## the gas-phase dissociative ionization e⁻ + CoFCl → CoCl + F⁺ + 2 e⁻
r²SCAN-D4//ωB97X-D3(BJ) results
remark: not checked against measurements
thermochemical threshold at 0 K: 22.59 eV